## BaLuIO6 (P312, no. 149)
r²SCAN results
in-plane electron effective mass m*ab: 0.59 m₀
electron effective mass along c: 0.69 m₀